DD-r²SCAN gives the point defect Bi(Y) in bixbyite yttrium oxide (Y site with O coordination number 6 and average bond distance 2.28 Å, supercell moment 0 μB for charge -2, 1 μB for charge -3, metastable atomic arrangement for charge -3) (remark: one charge is never the lowest (negative U)) a generalised configuration coordinate offset ΔQ between the -2 and -3 charge states of 5.13 amu^½ Å and a largest atomic displacement between the -2 and -3 charge states of 0.42 Å.